Calculated properties

| compound | space group | system | functional | result |
|---|---|---|---|---|
| hexagonal Ta2WS6 | P6_3/mcm, No. 193 | - | r2SCAN meta-GGA | density ρ 6.86 g/cm3; signed distance to the hull of all other phases (positive above) 18 meV per atom; atomization energy per atom 5.71 eV atom⁻¹; electronic density of states at the Fermi level N(EF) 0.51 per eV per atom |
| tetragonal KLiO | P4/nmm, No. 129 | (001) surface | r²SCAN+rVV10 | IE (semilocal DFT) 1.49 eV; CBM depth below vacuum (semi-local functional) -2.65 eV |
| hexagonal TlTa7O19 | P-6c2, No. 188 | (0001) surface, on: anion | r2SCAN meta-GGA | E_ads(H) on an anion -2.53 eV |
| Ag2Cd2InV3O12 | Cc | (010) surface | r2SCAN meta-GGA | surface energy 0.65 J m⁻² |
| hexagonal RhSn | P6/mmm, No. 191 | (20-21) surface | r2SCAN meta-GGA | surface energy 1.32 J m⁻² |
| monoclinic CrTiTaO6 | Pc, No. 7 | - | r²SCAN+U | heat of formation -2.99 eV atom⁻¹ |
| monoclinic Ca8Ga15AlO32 | Pm, No. 6 | - | r2SCAN meta-GGA | density ρ 5.53 g/cm3; signed distance to the hull of all other phases (positive above) 11 meV per atom; atomization energy per atom 5.25 eV atom⁻¹ |
| ScNbNi6 | P-6m2 | - | r2SCAN meta-GGA | volume per atom 12.1 Å³/atom |
| tetragonal Ba2Sr2In2N | I4_1/amd, No. 141 | - | r²SCAN+rVV10 | heat of formation -0.62 eV atom⁻¹ |
| tetragonal CdBeSe2 | I-42d, No. 122 | - | QSGW with the vertex | vertex-corrected QSGW band gap 3.38 eV; Eg^dir (QSGW + vertex) 3.38 eV |
| rhombohedral LiSn4Se8 | R-3m, No. 166 | - | r2SCAN meta-GGA | shear modulus G 24 GPa; Young's modulus E 58 GPa |
| tetragonal Ba3Y2H12 | P4/mbm, No. 127 | - | r2SCAN meta-GGA | bulk elastic modulus 33 GPa |
| SrBiSbO6 | P312 | - | QSGW | calculated band-gap energy 5.14 eV |
| Mg2Cd2Te3Se | C2 | (101) surface | r²SCAN+rVV10 | surface energy 0.44 J m⁻² |
| trigonal BeSi2C2 | P3m1, No. 156 | (0001) surface | r2SCAN meta-GGA | surface energy 2.42 J m⁻² |
| Y2RuIr3 | R-3m | (10-11) surface | r2SCAN meta-GGA | electron work function 3.12 eV |